According to DFT (r2SCAN), an O atom (bonded to 1 In and 2 Ga; 2.55 Å from the defect) at an O vacancy holding one H (charge -1; as H on metal; the missing O was bonded to 1 In, 1 Ga and 2 Zn; nearest metals Ga at 1.9 Å, Zn at 2.1 Å, In at 2.3 Å, Ga at 2.4 Å and Zn at 2.5 Å) in a-InGaZnO4 (cooling rate 270 K/ps) (remark: such values missed their lab check; a learned potential made the glass; metals trap two of the electrons, and in HSE06 such forms are almost never as stable as charge +1) has a ¹⁷O C_Q of -5.16 MHz and an electric-field-gradient (EFG) asymmetry η of 0.85.